Simulation summary

When Sr3AsI3 (I4132) is calculated with r2SCAN, the volume is 40.2 Å³/atom. When RbScF4 (Ima2) is calculated with r2SCAN, the volume is 18.1 Å³/atom.